Relaxed structures from a DFT study of As on N's site next to Fe on Ga's site in GaN (P63mc)

They can include metastable forms and reference structures, such as a clean host or a free molecule. Learned potentials proposed many of the starting structures, and made any amorphous part.

A periodic cell (AsFeGa149N149, charge +1, net moment 4 μB), relaxed in HSE06:
300
Lattice="15.9242 0 0 -7.9621 13.7908 0 0 0 15.534" pbc="T T T"
Ga -0.001 1.827 0
Ga 3.182 1.838 0.002
Ga 12.741 1.838 0.002
Ga -1.622 4.529 0.006
Ga 1.621 4.529 0.006
Ga -3.195 7.35 0.006
Ga 3.194 7.35 0.006
Ga -4.852 10.123 0.006
Ga 4.85 10.122 0.006
Ga 7.961 10.117 0.002
Ga -6.381 12.878 0
Ga -3.23 12.931 0.006
Ga -0.001 12.883 0.006
Ga 3.229 12.931 0.006
Ga 6.38 12.878 0
Ga -0.001 7.052 0.059
Ga -1.856 10.265 0.059
Ga 1.854 10.265 0.059
N -0.001 1.836 1.952
N 3.182 1.838 1.954
N 6.368 1.84 1.951
N 9.555 1.84 1.951
N 12.741 1.838 1.954
N -1.596 4.586 1.957
N 1.595 4.586 1.957
N 4.777 4.596 1.951
N 7.961 4.597 1.951
N 11.146 4.596 1.951
N -0.001 7.323 1.972
N -3.185 7.356 1.957
N 3.184 7.356 1.957
N 6.37 7.356 1.951
N 9.553 7.356 1.951
N -4.789 10.117 1.957
N -1.621 10.13 1.972
N 1.619 10.13 1.972
N 4.788 10.117 1.957
N 7.961 10.116 1.954
N -6.373 12.873 1.952
N -3.194 12.88 1.957
N -0.001 12.871 1.957
N 3.192 12.88 1.957
N 6.372 12.873 1.952
Ga 1.591 0.919 2.591
Ga 4.775 0.928 2.595
Ga 7.961 0.928 2.587
Ga 11.148 0.928 2.595
Ga 14.332 0.919 2.591
Ga -0.001 3.669 2.593
Ga 3.191 3.672 2.595
Ga 6.371 3.679 2.588
Ga 9.552 3.679 2.588
Ga 12.732 3.672 2.595
Ga -1.612 6.419 2.609
Ga 1.61 6.419 2.609
Ga 4.784 6.432 2.587
Ga 7.961 6.434 2.588
Ga 11.139 6.432 2.587
Ga -3.21 9.187 2.609
Ga -0.001 9.194 2.558
Ga 3.208 9.187 2.609
Ga 6.377 9.192 2.595
Ga 9.546 9.192 2.595
Ga -4.785 11.957 2.593
Ga -1.599 11.977 2.609
Ga 1.597 11.977 2.609
Ga 4.784 11.957 2.593
Ga 7.962 11.954 2.591
N 1.592 0.92 4.542
N 4.777 0.922 4.544
N 7.961 0.923 4.539
N 11.146 0.922 4.544
N 14.331 0.92 4.542
N -0.001 3.676 4.543
N 3.187 3.677 4.544
N 6.37 3.678 4.54
N 9.553 3.678 4.54
N 12.736 3.677 4.544
N 4.779 6.435 4.539
N 7.961 6.435 4.54
N 11.144 6.435 4.539
N -0.001 9.194 4.518
N 6.371 9.193 4.544
N 9.552 9.193 4.544
N -4.78 11.953 4.543
N 4.778 11.953 4.543
N 7.962 11.952 4.542
N -1.596 6.433 4.552
N 1.595 6.433 4.552
N -3.189 9.193 4.552
N 3.188 9.193 4.552
N -1.594 11.956 4.552
N 1.593 11.956 4.552
Ga -0.001 1.836 5.178
Ga 3.183 1.839 5.179
Ga 6.37 1.842 5.178
Ga 9.553 1.842 5.178
Ga 12.74 1.839 5.179
Ga -1.594 4.589 5.179
Ga 1.593 4.589 5.179
Ga 4.779 4.596 5.178
Ga 7.962 4.597 5.176
Ga 11.144 4.596 5.178
Ga -3.193 7.351 5.179
Ga -0.001 7.357 5.174
Ga 3.192 7.351 5.179
Ga 6.371 7.354 5.178
Ga 9.552 7.354 5.178
Ga -4.785 10.117 5.179
Ga -1.592 10.113 5.174
Ga 1.591 10.113 5.174
Ga 4.784 10.117 5.179
Ga 7.961 10.115 5.179
Ga -6.373 12.873 5.178
Ga -3.192 12.877 5.179
Ga -0.001 12.881 5.179
Ga 3.191 12.877 5.179
Ga 6.371 12.873 5.178
N -0.001 1.838 7.129
N 3.183 1.839 7.13
N 6.369 1.84 7.13
N 9.554 1.84 7.13
N 12.739 1.839 7.13
N -1.593 4.592 7.128
N 1.592 4.592 7.128
N 4.778 4.597 7.13
N 7.962 4.597 7.129
N 11.145 4.597 7.13
N -3.19 7.353 7.128
N -0.001 7.358 7.136
N 3.189 7.353 7.128
N 6.37 7.355 7.13
N 9.553 7.355 7.13
N -4.782 10.116 7.128
N -1.591 10.112 7.136
N 1.59 10.112 7.136
N 4.781 10.116 7.128
N 7.961 10.114 7.13
N -6.371 12.872 7.129
N -3.189 12.874 7.128
N -0.001 12.877 7.128
N 3.188 12.874 7.128
N 6.37 12.872 7.129
Ga -1.602 6.428 7.75
Ga 1.601 6.428 7.75
Ga -3.197 9.19 7.75
Ga 3.195 9.19 7.75
Ga -1.595 11.964 7.75
Ga 1.594 11.964 7.75
Ga 1.591 0.919 7.764
Ga 4.776 0.923 7.764
Ga 7.962 0.926 7.766
Ga 11.147 0.923 7.764
Ga 14.332 0.919 7.764
Ga -0.001 3.674 7.764
Ga 3.187 3.676 7.764
Ga 6.37 3.679 7.765
Ga 9.553 3.679 7.765
Ga 12.736 3.676 7.764
Ga 4.782 6.433 7.766
Ga 7.961 6.435 7.765
Ga 11.141 6.433 7.766
Ga -0.001 9.194 7.765
Ga 6.372 9.193 7.764
Ga 9.55 9.193 7.764
Ga -4.781 11.954 7.764
Ga 4.78 11.954 7.764
Ga 7.961 11.953 7.764
N 1.591 0.92 9.716
N 4.777 0.924 9.715
N 7.961 0.922 9.72
N 11.146 0.924 9.715
N 14.331 0.92 9.716
N -0.001 3.676 9.716
N 3.188 3.676 9.715
N 6.37 3.678 9.717
N 9.553 3.678 9.717
N 12.735 3.676 9.715
N -1.608 6.424 9.704
N 1.607 6.424 9.704
N 4.778 6.435 9.72
N 7.961 6.435 9.717
N 11.145 6.435 9.72
N -3.203 9.188 9.704
N 3.202 9.188 9.704
N 6.373 9.192 9.715
N 9.55 9.192 9.715
N -4.779 11.953 9.716
N -1.596 11.971 9.704
N 1.595 11.971 9.704
N 4.778 11.953 9.716
N 7.961 11.953 9.716
N -0.001 9.194 9.764
Ga 3.183 1.838 10.349
Ga 12.74 1.838 10.349
Ga -1.598 4.583 10.35
Ga 1.596 4.583 10.35
Ga -0.001 7.296 10.291
Ga -4.793 10.117 10.35
Ga -1.644 10.143 10.291
Ga 1.643 10.143 10.291
Ga 4.792 10.117 10.35
Ga 7.961 10.115 10.349
Ga -3.196 12.883 10.35
Ga 3.195 12.883 10.35
Ga -0.001 1.836 10.352
Ga 6.369 1.842 10.353
Ga 9.554 1.842 10.353
Ga 4.779 4.595 10.353
Ga 7.961 4.597 10.353
Ga 11.144 4.595 10.353
Ga -3.192 7.352 10.352
Ga 3.191 7.352 10.352
Ga 6.372 7.354 10.353
Ga 9.551 7.354 10.353
Ga -6.373 12.873 10.352
Ga -0.001 12.879 10.352
Ga 6.372 12.873 10.352
N -0.001 1.836 12.305
N 3.181 1.837 12.3
N 6.369 1.84 12.306
N 9.554 1.84 12.306
N 12.742 1.837 12.3
N -1.597 4.582 12.302
N 1.596 4.582 12.302
N 4.777 4.597 12.306
N 7.961 4.597 12.305
N 11.146 4.597 12.306
N -0.001 7.289 12.268
N -3.183 7.357 12.311
N 3.182 7.357 12.311
N 6.37 7.355 12.306
N 9.553 7.355 12.306
N -4.793 10.118 12.302
N -1.651 10.147 12.268
N 1.65 10.147 12.268
N 4.792 10.118 12.302
N 7.961 10.117 12.3
N -6.373 12.873 12.305
N -3.196 12.883 12.302
N -0.001 12.869 12.311
N 3.195 12.883 12.302
N 6.372 12.873 12.305
Fe -0.001 9.194 12.421
Ga 1.591 0.919 12.94
Ga 4.772 0.93 12.938
Ga 7.961 0.927 12.945
Ga 11.151 0.93 12.938
Ga 14.332 0.919 12.94
Ga -0.001 3.669 12.941
Ga 3.191 3.669 12.938
Ga 6.371 3.679 12.942
Ga 9.552 3.679 12.942
Ga 12.732 3.669 12.938
Ga -1.611 6.41 12.944
Ga 1.609 6.41 12.944
Ga 4.783 6.433 12.945
Ga 7.961 6.434 12.942
Ga 11.14 6.433 12.945
Ga -3.217 9.192 12.944
Ga 3.216 9.192 12.944
Ga 6.38 9.193 12.938
Ga 9.543 9.193 12.938
Ga -4.785 11.957 12.941
Ga -1.607 11.981 12.944
Ga 1.606 11.981 12.944
Ga 4.784 11.957 12.941
Ga 7.961 11.953 12.94
As -0.001 9.194 14.715
N 1.592 0.92 14.895
N 4.769 0.949 14.89
N 7.962 0.925 14.897
N 11.154 0.949 14.89
N 14.331 0.92 14.895
N -0.001 3.663 14.898
N 3.205 3.657 14.89
N 6.373 3.68 14.894
N 9.55 3.68 14.894
N 12.718 3.657 14.89
N -1.642 6.349 14.896
N 1.641 6.349 14.896
N 4.781 6.433 14.897
N 7.962 6.432 14.894
N 11.142 6.433 14.897
N -3.285 9.195 14.896
N 3.284 9.195 14.896
N 6.398 9.187 14.89
N 9.525 9.187 14.89
N -4.791 11.96 14.898
N -1.644 12.038 14.896
N 1.643 12.038 14.896
N 4.789 11.96 14.898
N 7.961 11.952 14.895
Ga 6.369 1.846 15.532
Ga 9.554 1.846 15.532
Ga 4.783 4.594 15.532
Ga 7.961 4.597 15.532
Ga 11.14 4.594 15.532
Ga 6.375 7.351 15.532
Ga 9.548 7.351 15.532

A periodic cell (AsFeGa149N149, net moment 5 μB), relaxed in HSE06:
300
Lattice="15.9242 0 0 -7.9621 13.7908 0 0 0 15.534" pbc="T T T"
Ga -0.001 1.828 0
Ga 3.182 1.838 0.002
Ga 12.741 1.838 0.002
Ga -1.619 4.539 0.004
Ga 1.617 4.539 0.004
Ga 7.962 4.597 -0.001
Ga -3.184 7.356 0.002
Ga 3.183 7.356 0.002
Ga -4.841 10.12 0.004
Ga 4.84 10.12 0.004
Ga 7.961 10.116 0.002
Ga -6.379 12.877 0
Ga -3.223 12.923 0.004
Ga -0.001 12.87 0.001
Ga 3.222 12.923 0.004
Ga 6.378 12.877 0
Ga -0.001 7.092 0.087
Ga -1.821 10.245 0.087
Ga 1.819 10.245 0.087
N -0.001 1.835 1.954
N 3.182 1.837 1.955
N 6.368 1.84 1.952
N 9.555 1.84 1.952
N 12.741 1.837 1.955
N -1.598 4.583 1.959
N 1.596 4.583 1.959
N 4.777 4.595 1.952
N 7.962 4.597 1.953
N 11.146 4.595 1.952
N -0.001 7.304 2.013
N -3.185 7.355 1.959
N 3.184 7.355 1.959
N 6.371 7.356 1.952
N 9.552 7.356 1.952
N -4.793 10.117 1.959
N -1.637 10.139 2.013
N 1.636 10.139 2.013
N 4.791 10.117 1.959
N 7.961 10.116 1.955
N -6.374 12.874 1.954
N -3.196 12.883 1.959
N -0.001 12.871 1.959
N 3.194 12.883 1.959
N 6.373 12.874 1.954
Ga -0.001 9.194 2.543
Ga 1.591 0.919 2.592
Ga 4.774 0.927 2.594
Ga 7.962 0.925 2.585
Ga 11.149 0.927 2.594
Ga 14.332 0.919 2.592
Ga -0.001 3.671 2.592
Ga 3.19 3.672 2.594
Ga 6.37 3.678 2.588
Ga 9.553 3.678 2.588
Ga 12.733 3.672 2.594
Ga -1.612 6.416 2.616
Ga 1.611 6.416 2.616
Ga 4.781 6.433 2.585
Ga 7.961 6.434 2.588
Ga 11.142 6.433 2.585
Ga -3.212 9.188 2.616
Ga 3.211 9.188 2.616
Ga 6.377 9.192 2.594
Ga 9.546 9.192 2.594
Ga -4.784 11.956 2.592
Ga -1.601 11.978 2.616
Ga 1.6 11.978 2.616
Ga 4.783 11.956 2.592
Ga 7.962 11.953 2.592
N 1.592 0.92 4.544
N 4.777 0.924 4.545
N 7.962 0.926 4.538
N 11.146 0.924 4.545
N 14.331 0.92 4.544
N -0.001 3.674 4.543
N 3.188 3.675 4.545
N 6.37 3.678 4.541
N 9.553 3.678 4.541
N 12.735 3.675 4.545
N 4.782 6.433 4.538
N 7.962 6.435 4.541
N 11.141 6.433 4.538
N -0.001 9.194 4.517
N 6.373 9.192 4.545
N 9.55 9.192 4.545
N -4.781 11.954 4.543
N 4.78 11.954 4.543
N 7.962 11.952 4.544
N -1.602 6.428 4.56
N 1.6 6.429 4.56
N -3.196 9.19 4.56
N 3.195 9.19 4.56
N -1.595 11.963 4.56
N 1.594 11.963 4.56
Ga -0.001 1.837 5.18
Ga 3.184 1.839 5.181
Ga 6.37 1.842 5.179
Ga 9.553 1.842 5.179
Ga 12.739 1.839 5.181
Ga -1.594 4.587 5.181
Ga 1.593 4.587 5.181
Ga 4.779 4.596 5.179
Ga 7.962 4.597 5.178
Ga 11.144 4.596 5.179
Ga -3.196 7.349 5.181
Ga 3.195 7.349 5.181
Ga -0.001 7.357 5.165
Ga 6.371 7.353 5.179
Ga 9.552 7.353 5.179
Ga -4.787 10.117 5.181
Ga -1.591 10.112 5.165
Ga 1.59 10.112 5.165
Ga 4.786 10.117 5.181
Ga 7.962 10.114 5.181
Ga -6.372 12.873 5.18
Ga -3.193 12.877 5.181
Ga -0.001 12.883 5.181
Ga 3.192 12.877 5.181
Ga 6.371 12.873 5.18
N -0.001 1.837 7.131
N 3.183 1.838 7.132
N 6.369 1.84 7.131
N 9.554 1.84 7.131
N 12.74 1.838 7.132
N -1.594 4.588 7.128
N 1.592 4.588 7.128
N 4.778 4.596 7.131
N 7.962 4.597 7.131
N 11.145 4.596 7.131
N -3.194 7.35 7.125
N -0.001 7.353 7.124
N 3.193 7.35 7.125
N 6.37 7.354 7.131
N 9.553 7.354 7.131
N -4.786 10.117 7.128
N -1.595 10.114 7.124
N 1.593 10.114 7.124
N 4.785 10.117 7.128
N 7.962 10.114 7.132
N -6.372 12.872 7.131
N -3.193 12.877 7.128
N -0.001 12.881 7.125
N 3.192 12.877 7.128
N 6.371 12.872 7.131
Ga -1.602 6.429 7.744
Ga 1.601 6.429 7.744
Ga -3.196 9.19 7.744
Ga 3.195 9.19 7.744
Ga -1.595 11.963 7.744
Ga 1.594 11.963 7.744
Ga 1.591 0.919 7.767
Ga 4.776 0.922 7.767
Ga 7.961 0.924 7.77
Ga 11.147 0.922 7.767
Ga 14.332 0.919 7.767
Ga -0.001 3.674 7.767
Ga 3.187 3.676 7.767
Ga 6.37 3.678 7.768
Ga 9.553 3.678 7.768
Ga 12.736 3.676 7.767
Ga 4.781 6.433 7.77
Ga 7.962 6.435 7.768
Ga 11.142 6.433 7.77
Ga -0.001 9.194 7.752
Ga 6.372 9.193 7.767
Ga 9.551 9.193 7.767
Ga -4.781 11.954 7.767
Ga 4.78 11.954 7.767
Ga 7.962 11.953 7.767
N 1.591 0.919 9.719
N 4.776 0.924 9.718
N 7.961 0.923 9.722
N 11.147 0.924 9.718
N 14.332 0.919 9.719
N -0.001 3.676 9.718
N 3.188 3.675 9.718
N 6.37 3.678 9.72
N 9.553 3.678 9.72
N 12.735 3.675 9.718
N -1.613 6.421 9.689
N 1.611 6.421 9.689
N 4.779 6.434 9.722
N 7.961 6.435 9.72
N 11.144 6.434 9.722
N -3.208 9.184 9.689
N -0.001 9.194 9.722
N 3.207 9.184 9.689
N 6.373 9.192 9.718
N 9.55 9.192 9.718
N -4.779 11.953 9.718
N -1.596 11.976 9.689
N 1.595 11.976 9.689
N 4.778 11.953 9.718
N 7.961 11.953 9.719
Ga -0.001 7.302 10.28
Ga -1.639 10.14 10.28
Ga 1.638 10.14 10.28
Ga -0.001 1.838 10.355
Ga 3.184 1.838 10.354
Ga 6.369 1.84 10.357
Ga 9.554 1.84 10.357
Ga 12.739 1.838 10.353
Ga -1.597 4.59 10.353
Ga 1.596 4.59 10.353
Ga 4.778 4.596 10.357
Ga 7.962 4.597 10.356
Ga 11.145 4.596 10.357
Ga -3.186 7.354 10.351
Ga 3.185 7.354 10.351
Ga 6.37 7.354 10.357
Ga 9.553 7.354 10.357
Ga -4.786 10.113 10.353
Ga 4.785 10.113 10.353
Ga 7.961 10.114 10.354
Ga -6.371 12.872 10.355
Ga -3.19 12.879 10.353
Ga -0.001 12.873 10.351
Ga 3.189 12.879 10.353
Ga 6.37 12.872 10.355
N -0.001 7.258 12.216
N -1.677 10.162 12.216
N 1.676 10.162 12.216
N -0.001 1.835 12.307
N 3.182 1.838 12.304
N 6.37 1.84 12.309
N 9.553 1.84 12.309
N 12.741 1.838 12.304
N -1.599 4.581 12.304
N 1.598 4.581 12.304
N 4.778 4.598 12.309
N 7.962 4.597 12.308
N 11.145 4.598 12.309
N -3.18 7.358 12.309
N 3.179 7.358 12.309
N 6.369 7.354 12.309
N 9.554 7.354 12.309
N -4.795 10.116 12.304
N 4.793 10.116 12.304
N 7.961 10.116 12.304
N -6.373 12.873 12.307
N -3.196 12.885 12.304
N -0.001 12.866 12.309
N 3.195 12.885 12.304
N 6.372 12.873 12.307
Fe -0.001 9.194 12.461
Ga 1.592 0.919 12.942
Ga 4.773 0.926 12.941
Ga 7.961 0.917 12.946
Ga 11.149 0.926 12.941
Ga 14.331 0.919 12.942
Ga -0.001 3.674 12.941
Ga 3.188 3.672 12.941
Ga 6.371 3.678 12.945
Ga 9.552 3.678 12.945
Ga 12.735 3.672 12.941
Ga -1.591 6.422 12.941
Ga 1.589 6.422 12.941
Ga 4.774 6.437 12.946
Ga 7.961 6.434 12.945
Ga 11.149 6.437 12.946
Ga -3.196 9.203 12.941
Ga 3.195 9.203 12.941
Ga 6.376 9.193 12.941
Ga 9.547 9.193 12.941
Ga -4.781 11.954 12.941
Ga -1.606 11.957 12.941
Ga 1.605 11.957 12.941
Ga 4.78 11.954 12.941
Ga 7.961 11.952 12.942
As -0.001 9.194 14.764
N 1.592 0.919 14.897
N 4.768 0.947 14.893
N 7.961 0.922 14.9
N 11.155 0.947 14.893
N 14.331 0.919 14.897
N -0.001 3.661 14.899
N 3.204 3.657 14.893
N 6.373 3.68 14.897
N 9.55 3.68 14.897
N 12.719 3.657 14.893
N -1.634 6.352 14.899
N 1.633 6.352 14.899
N 4.779 6.434 14.9
N 7.961 6.432 14.897
N 11.144 6.434 14.9
N -3.279 9.2 14.899
N 3.278 9.2 14.899
N 6.397 9.187 14.893
N 9.526 9.187 14.893
N -4.792 11.96 14.899
N -1.645 12.03 14.899
N 1.644 12.03 14.898
N 4.791 11.96 14.899
N 7.961 11.952 14.897
Ga 6.37 1.843 15.531
Ga 9.553 1.843 15.531
Ga 4.781 4.596 15.531
Ga 11.142 4.596 15.531
Ga 6.372 7.352 15.531
Ga 9.551 7.352 15.531

A periodic cell (AsFeGa149N149, charge -1, net moment 4 μB), relaxed in HSE06:
300
Lattice="15.9242 0 0 -7.9621 13.7908 0 0 0 15.534" pbc="T T T"
Ga 3.182 1.838 0.002
Ga 12.741 1.838 0.002
Ga -1.617 4.545 0
Ga 1.616 4.545 0
Ga -4.835 10.119 0.002
Ga 4.834 10.119 0.002
Ga 7.961 10.115 0.002
Ga -3.219 12.917 0
Ga 3.218 12.917 0
Ga -0.001 7.126 0.075
Ga -1.788 10.227 0.078
Ga 1.786 10.227 0.078
N -0.001 1.834 1.953
N 3.181 1.837 1.956
N 6.368 1.84 1.952
N 9.555 1.84 1.952
N 12.742 1.837 1.956
N -1.598 4.58 1.959
N 1.597 4.58 1.959
N 4.778 4.594 1.952
N 7.961 4.596 1.953
N 11.145 4.594 1.952
N -0.001 7.3 2.016
N -3.187 7.354 1.958
N 3.185 7.354 1.958
N 6.372 7.355 1.952
N 9.551 7.355 1.952
N -4.795 10.117 1.96
N -1.641 10.14 2.017
N 1.64 10.14 2.017
N 4.794 10.117 1.96
N 7.961 10.117 1.957
N -6.375 12.874 1.953
N -3.197 12.884 1.959
N -0.001 12.871 1.956
N 3.196 12.884 1.958
N 6.373 12.874 1.953
Ga -0.001 9.193 2.527
Ga 1.59 0.919 2.591
Ga 4.774 0.926 2.592
Ga 7.961 0.922 2.582
Ga 11.149 0.926 2.592
Ga 14.332 0.919 2.591
Ga -0.001 3.671 2.59
Ga 3.189 3.672 2.593
Ga 6.37 3.677 2.588
Ga 9.553 3.677 2.587
Ga 12.734 3.672 2.593
Ga -1.61 6.416 2.61
Ga 1.608 6.416 2.61
Ga 4.78 6.433 2.583
Ga 7.961 6.434 2.588
Ga 11.143 6.433 2.583
Ga -3.211 9.188 2.611
Ga 3.21 9.188 2.611
Ga 6.377 9.192 2.593
Ga 9.546 9.192 2.593
Ga -4.784 11.955 2.59
Ga -1.601 11.976 2.611
Ga 1.6 11.976 2.611
Ga 4.782 11.955 2.59
Ga 7.961 11.953 2.591
N 1.592 0.919 4.544
N 4.776 0.924 4.544
N 7.961 0.927 4.536
N 11.147 0.924 4.544
N 14.331 0.919 4.544
N -0.001 3.673 4.542
N 3.188 3.675 4.544
N 6.37 3.678 4.541
N 9.553 3.678 4.541
N 12.735 3.675 4.544
N 4.784 6.431 4.536
N 7.961 6.434 4.541
N 11.139 6.431 4.536
N -0.001 9.194 4.51
N 6.374 9.191 4.544
N 9.549 9.191 4.544
N -4.782 11.954 4.542
N 4.781 11.954 4.542
N 7.961 11.952 4.544
N -1.603 6.427 4.556
N 1.602 6.427 4.556
N -3.198 9.189 4.557
N 3.197 9.189 4.557
N -1.596 11.965 4.556
N 1.594 11.965 4.556
Ga -0.001 1.838 5.181
Ga 3.184 1.839 5.181
Ga 6.37 1.841 5.178
Ga 9.553 1.841 5.178
Ga 12.739 1.839 5.181
Ga -1.594 4.589 5.179
Ga 1.593 4.589 5.179
Ga 4.779 4.596 5.179
Ga 7.961 4.596 5.178
Ga 11.144 4.596 5.179
Ga -3.195 7.349 5.176
Ga 3.194 7.349 5.176
Ga -0.001 7.359 5.159
Ga 6.371 7.353 5.179
Ga 9.552 7.353 5.179
Ga -4.786 10.116 5.179
Ga -1.59 10.111 5.159
Ga 1.588 10.111 5.159
Ga 4.785 10.116 5.179
Ga 7.961 10.113 5.181
Ga -6.372 12.872 5.181
Ga -3.193 12.877 5.179
Ga -0.001 12.883 5.176
Ga 3.191 12.877 5.179
Ga 6.37 12.872 5.181
N -0.001 1.837 7.132
N 3.183 1.839 7.131
N 6.369 1.84 7.13
N 9.554 1.84 7.13
N 12.74 1.839 7.131
N -1.593 4.587 7.125
N 1.592 4.587 7.125
N 4.778 4.596 7.13
N 7.961 4.597 7.131
N 11.145 4.596 7.13
N -3.196 7.349 7.118
N 3.194 7.349 7.118
N -0.001 7.354 7.115
N 6.37 7.354 7.13
N 9.552 7.354 7.13
N -4.788 10.118 7.124
N -1.596 10.114 7.116
N 1.594 10.114 7.116
N 4.787 10.118 7.124
N 7.961 10.114 7.131
N -6.372 12.873 7.132
N -3.195 12.877 7.125
N -0.001 12.883 7.118
N 3.194 12.877 7.125
N 6.371 12.873 7.132
Ga -1.6 6.432 7.743
Ga 1.599 6.431 7.743
Ga -3.196 9.189 7.74
Ga 3.194 9.189 7.74
Ga -1.594 11.962 7.74
Ga 1.593 11.962 7.74
Ga 1.591 0.92 7.769
Ga 4.776 0.921 7.768
Ga 7.961 0.922 7.771
Ga 11.147 0.921 7.768
Ga 14.332 0.92 7.769
Ga -0.001 3.677 7.769
Ga 3.185 3.677 7.769
Ga 6.369 3.677 7.769
Ga 9.554 3.677 7.769
Ga 12.738 3.677 7.769
Ga 4.779 6.434 7.771
Ga 7.961 6.435 7.769
Ga 11.144 6.434 7.771
Ga -0.001 9.194 7.756
Ga 6.371 9.193 7.768
Ga 9.552 9.193 7.768
Ga -4.78 11.953 7.769
Ga 4.778 11.953 7.769
Ga 7.961 11.952 7.769
N 1.591 0.92 9.719
N 4.775 0.925 9.717
N 7.961 0.922 9.721
N 11.147 0.925 9.717
N 14.332 0.92 9.719
N -0.001 3.679 9.718
N 3.188 3.675 9.717
N 6.37 3.677 9.72
N 9.553 3.677 9.72
N 12.735 3.675 9.717
N -1.617 6.421 9.679
N 1.616 6.421 9.679
N 4.781 6.433 9.721
N 7.961 6.434 9.72
N 11.142 6.433 9.721
N -3.215 9.181 9.676
N -0.001 9.196 9.712
N 3.214 9.181 9.676
N 6.375 9.191 9.717
N 9.548 9.191 9.717
N -4.779 11.952 9.718
N -1.597 11.981 9.679
N 1.596 11.981 9.679
N 4.778 11.952 9.718
N 7.961 11.953 9.719
Ga -0.001 7.303 10.306
Ga -1.645 10.141 10.285
Ga 1.644 10.141 10.286
Ga -0.001 1.842 10.357
Ga 3.184 1.84 10.356
Ga 6.369 1.838 10.358
Ga 9.554 1.838 10.358
Ga 12.739 1.84 10.356
Ga -1.596 4.599 10.358
Ga 1.595 4.599 10.358
Ga 4.777 4.597 10.358
Ga 7.961 4.596 10.357
Ga 11.146 4.597 10.358
Ga -3.182 7.357 10.353
Ga 3.181 7.357 10.353
Ga 6.369 7.354 10.358
Ga 9.554 7.354 10.358
Ga -4.783 10.11 10.357
Ga 4.781 10.11 10.357
Ga 7.961 10.113 10.355
Ga -6.37 12.872 10.357
Ga -3.186 12.876 10.357
Ga -0.001 12.866 10.351
Ga 3.185 12.876 10.357
Ga 6.369 12.872 10.357
N 0 7.209 12.197
N -1.756 10.196 12.188
N 1.753 10.195 12.188
N -0.001 1.836 12.308
N 3.182 1.839 12.304
N 6.371 1.84 12.31
N 9.552 1.84 12.31
N 12.741 1.839 12.304
N -1.606 4.575 12.305
N 1.605 4.575 12.305
N 4.78 4.596 12.31
N 7.961 4.596 12.308
N 11.143 4.596 12.31
N -3.183 7.356 12.309
N 3.182 7.356 12.309
N 6.371 7.351 12.31
N 9.552 7.352 12.31
N -4.811 10.115 12.305
N 4.81 10.114 12.305
N 7.961 10.116 12.304
N -6.375 12.875 12.308
N -3.203 12.897 12.304
N -0.001 12.863 12.307
N 3.201 12.897 12.304
N 6.373 12.875 12.308
Fe -0.003 9.278 12.394
Ga 1.592 0.921 12.941
Ga 4.772 0.927 12.942
Ga 7.961 0.909 12.944
Ga 11.151 0.927 12.942
Ga 14.331 0.921 12.941
Ga -0.001 3.681 12.937
Ga 3.187 3.674 12.941
Ga 6.37 3.677 12.945
Ga 9.552 3.677 12.945
Ga 12.736 3.674 12.941
Ga -1.569 6.436 12.937
Ga 1.568 6.436 12.937
Ga 4.769 6.439 12.945
Ga 7.961 6.433 12.945
Ga 11.154 6.439 12.945
Ga -3.196 9.207 12.941
Ga 3.193 9.207 12.94
Ga 6.379 9.192 12.942
Ga 9.544 9.192 12.942
Ga -1.612 11.944 12.937
Ga 1.61 11.943 12.936
Ga -4.779 11.952 12.938
Ga 4.778 11.952 12.938
Ga 7.961 11.952 12.941
As -0.001 9.191 14.705
N 1.591 0.919 14.897
N 4.767 0.947 14.895
N 7.961 0.922 14.899
N 11.156 0.947 14.895
N 14.332 0.919 14.897
N -0.001 3.66 14.899
N 3.204 3.655 14.895
N 6.373 3.679 14.898
N 9.55 3.679 14.898
N 12.719 3.655 14.895
N -1.637 6.35 14.901
N 1.635 6.35 14.902
N 4.781 6.433 14.9
N 7.961 6.43 14.898
N 11.142 6.433 14.9
N -3.281 9.2 14.903
N 3.279 9.2 14.903
N 6.398 9.187 14.896
N 9.525 9.187 14.896
N -4.794 11.96 14.899
N -1.647 12.03 14.899
N 1.645 12.03 14.898
N 4.792 11.96 14.899
N 7.961 11.952 14.897
Ga -0.001 1.831 15.532
Ga 6.37 1.84 15.529
Ga 9.553 1.84 15.529
Ga 4.78 4.596 15.529
Ga 7.961 4.596 15.532
Ga 11.143 4.596 15.529
Ga -3.179 7.357 15.53
Ga 3.178 7.357 15.53
Ga 6.371 7.352 15.53
Ga 9.552 7.352 15.53
Ga -6.378 12.876 15.532
Ga -0.001 12.862 15.527
Ga 6.377 12.876 15.532
